Computed values

| crystal | case | method | remark | result |
|---|---|---|---|---|
| a free-standing (010) film of 6 cation layers cut from polar orthorhombic (Pca21) Hf0.5Zr0.5O2 | polar axis c, Hf and Zr in alternate planes, with 1 × (O replaced by 2 Cl) on each face per 27 Å² cell | LDA on r²SCAN+rVV10 geometries | not checked against measurements; the bare film is only metastable | total-energy change per oxygen atom of the bare film replaced by 2 Cl, with uptake of HCl and release of H$_2$O (exothermic if negative) -1.775 eV |
| a free-standing (101) film of 8 cation layers cut from polar orthorhombic (Pca21) ZrO2 | polar axis c, at +3% biaxial strain, with 1 × (OH⁻ added on the positive face and H⁺ added on the negative face) per 39 Å² cell | r²SCAN on r²SCAN+rVV10 geometries | not checked against measurements; the bare film is only metastable | ΔE per surface charge pair added by H$_2$O uptake, vs. the bare slab (negative if favorable) -2.317 eV |
| a free-standing (100) film of 6 cation layers cut from antipolar orthorhombic (Pbca) HfO2 | indexed on a 10.0 × 5.2 × 5.0 Å cell, with 1 HF taken up on each face per 26 Å² cell | HSE06 on r²SCAN+rVV10 geometries | not checked against measurements; the bare film is only metastable | ΔE per adsorbed HF with respect to the clean film (negative when adsorption is favored) -2.308 eV |